* Pd3PbS4 [No. 47]: PET-OMat-S (machine-learned potential) volume per atom 22.1 A^3/atom
* TiZrPb2O6 [No. 25]: HSE06 theoretical minimum vertical band gap 3.623 eV